First-principles data

At the DFT (r2SCAN) level, Au3GaSn2 (I4/mmm) shows a resistivity–mean free path product along the worst axis of 8.60 ×10⁻¹⁶ Ω m². According to DFT (r2SCAN), Y3Pd2Sn3 (Cmcm) has a resistivity–mean free path product along the worst axis of 60.8 ×10⁻¹⁶ Ω m². According to DFT (r2SCAN), Na3Ba(O2)4 (I4/mmm) has a resistivity–mean free path product along the worst axis of 84.2 ×10⁻¹⁶ Ω m² and a transport spin polarisation of -100 %. At the r2SCAN+rVV10 level, SrLa5As6 (C2/m) shows a resistivity–mean free path product along the worst axis of 33.5 ×10⁻¹⁶ Ω m². According to DFT (r2SCAN), LiSn (P2/m) has a resistivity–mean free path product along the worst axis of 25.1 ×10⁻¹⁶ Ω m². According to DFT (r2SCAN), Ni2VS4 (Imma) has a resistivity–mean free path product along the worst axis of 64.1 ×10⁻¹⁶ Ω m² and a transport spin polarisation of 8 %. At the DFT (r2SCAN) level, Cr5Rh6Ir (Immm) shows a resistivity–mean free path product along the worst axis of 15.0 ×10⁻¹⁶ Ω m². According to DFT (r2SCAN), Ca2MgAg3Al4 (P-4m2) has a resistivity–mean free path product along the worst axis of 14.5 ×10⁻¹⁶ Ω m². According to DFT (r2SCAN), Ca8RhPt2 (Cm) has a resistivity–mean free path product along the worst axis of 52.5 ×10⁻¹⁶ Ω m². At the DFT (r2SCAN) level, FeCo2Ga4 (I4/mmm) shows a resistivity–mean free path product along the worst axis of 29.8 ×10⁻¹⁶ Ω m² and a transport spin polarisation of -42 %. According to DFT (r2SCAN), NbCrAl (Amm2) has a resistivity–mean free path product along the worst axis of 59.5 ×10⁻¹⁶ Ω m². According to DFT (r2SCAN), W2MoNiB3 (Cmcm) has a resistivity–mean free path product along the worst axis of 16.1 ×10⁻¹⁶ Ω m². According to DFT (r2SCAN), MgPt2 (C2/m) has a resistivity–mean free path product along the worst axis of 17.3 ×10⁻¹⁶ Ω m². At the DFT (r2SCAN) level, Ca5Sn3O (I4/mcm) shows a resistivity–mean free path product along the worst axis of 57.6 ×10⁻¹⁶ Ω m² and a transport spin polarisation of -15 %. According to DFT (r2SCAN), Zr8C3As2N3 (P-3m1) has a resistivity–mean free path product along the worst axis of 102 ×10⁻¹⁶ Ω m². According to DFT (r2SCAN), La2Pt6P (C2/m) has a resistivity–mean free path product along the worst axis of 30.3 ×10⁻¹⁶ Ω m².